First-principles data

We ran r2SCAN+rVV10 on a vacuum-separated Hf0.5Zr0.5O2 (011) slab containing 8 cation layers and constructed from the monoclinic structure (space group P21/c) (alternating planes of hafnium and zirconium, uptake of 1 HF per 38 Å² cell on each face) (remark: not checked against measurements; sensitive to the arrangement of H) and found that its change from the bulk in the spacing between cation layers 7 and 8 (counted from the face with the higher vacuum level) is -8.0 %.